1. WPt2 (space group Immm): r2SCAN with spin–orbit coupling (remark: not checked against measurements) areal ballistic conductance for transport normal to the (001) plane 0.444 ×10¹⁵ S/m², areal ballistic conductance for transport normal to the (100) plane 1.17 ×10¹⁵ S/m², areal ballistic conductance for transport normal to the (010) plane 0.702 ×10¹⁵ S/m², areal ballistic conductance for transport normal to the (110) plane 1.02 ×10¹⁵ S/m², areal ballistic conductance for transport normal to the (101) plane 1.12 ×10¹⁵ S/m², areal ballistic conductance for transport normal to the (011) plane 0.659 ×10¹⁵ S/m²
2. Hf-Au compound HfAu3 (space group Pmmn, #59), with b the longer of the a and b axes: DFT (PBEsol) (remark: not checked against measurements) areal ballistic conductance for transport normal to the (001) plane 0.358 ×10¹⁵ S/m², areal ballistic conductance for transport normal to the (100) plane 0.487 ×10¹⁵ S/m², areal ballistic conductance for transport normal to the (010) plane 0.701 ×10¹⁵ S/m², areal ballistic conductance for transport normal to the (110) plane 0.550 ×10¹⁵ S/m², areal ballistic conductance for transport normal to the (101) plane 0.456 ×10¹⁵ S/m², areal ballistic conductance for transport normal to the (011) plane 0.545 ×10¹⁵ S/m²